Computed values

[r2SCAN on HSE06 geometries] AlN, antimony on the nitrogen site, charge -1, spin 1/2, about Cs symmetry, nucleus: N with 4 Al at 1.84 to 1.90 Å, 3.22 Å from the atom with the most spin (remark: in a test radical the isotropic part was over 25% off the all-electron value): isotropic ¹⁴N hyperfine coupling a = 33.9 MHz, axial ¹⁴N hyperfine coupling b (A∥ = a + 2b) = 2.15 MHz
[HSE] GaN, osmium on the gallium site, charge 0, spin 1/2, about Cs symmetry, nucleus: N with 3 Ga at 1.93 to 1.96 Å and 1 Os at 1.98 Å, 1.98 Å from the atom with the most spin: isotropic ¹⁴N hyperfine coupling a = 2.10 MHz, axial ¹⁴N hyperfine coupling b (A∥ = a + 2b) = 3.60 MHz, quadrupole coupling eQVzz/h of ¹⁴N = -0.83 MHz, field-gradient asymmetry η = 0.79, net spin on the atom (in its Voronoi cell) = 0.052 electrons, net s spin on the atom (in its PAW sphere) = 0.001 electrons
[DD-PBE0 on HSE06 geometries] cubic BN (space group F-43m), cobalt on the boron site, charge -1, spin 3/2, about Td symmetry, nucleus: N with 3 B at 1.50 Å and 1 Co at 1.82 Å, 1.82 Å from the atom with the most spin, mean of 4 alike: isotropic ¹⁴N hyperfine coupling a = 1.70 MHz, axial ¹⁴N hyperfine coupling b (A∥ = a + 2b) = 1.64 MHz, quadrupole coupling eQVzz/h of ¹⁴N = -2.15 MHz, net spin on the atom (in its Voronoi cell) = 0.087 electrons